## quartz-type germania, complex formed by an Al dopant on a Ge site and an Al dopant on a Ge site, charge -1, spin 1/2, about C1 symmetry, nucleus: Ge with 4 O at 1.70 to 1.75 Å, 4.35 Å from the atom with the most spin
PBEsol on HSE06 geometries results
⁷³Ge NQCC (eQV_zz/h): 26.0 MHz
Voronoi spin population of the atom: 0.000 electrons